GaNiHf [P6̄2m] (+3% (0001) biaxial strain) was studied in r2SCAN meta-GGA, where its a-axis lattice constant equals 7.020 angstrom, its lattice parameter c equals 3.272 angstrom, its density equals 10.95 g/cm³, its mean nearest-neighbour (NN) spacing equals 2.581 angstrom, its minimum first-shell distance around Ni equals 2.472 angstrom and its d_max from Ni to its first coordination shell equals 2.792 angstrom.
Within r2SCAN meta-GGA, InAu₅ [P6̄2m] is found to have a DOS near E_F (about ±0.2 eV) of 0.286 states/eV per atom.